rhombohedral MgScAlO$_4$ (R3m), point defect Zn$_\text{Al}$, 1/4 substitution / r²SCAN / net magnetic moment of the simulation cell (spin only) 1 μB / largest local magnetic moment (spin contribution) 0.235 μB
rock-salt HfC (110) (Fm$\bar{3}$m), film 9.7 angstroms in thickness / LDA / mean nearest-neighbor separation 2.200 angstrom / z$_{max}$ − z$_{min}$ of the slab's atomic positions 7.935 angstrom / shortest nearest-neighbor distance 2.148 angstrom